crystal  case  theory  ionisation energy [eV]
α-SrAl2O4  (001) face, outermost layer AlO, subsurface Al, from the bulk band edges  DFT-r2SCAN  7.2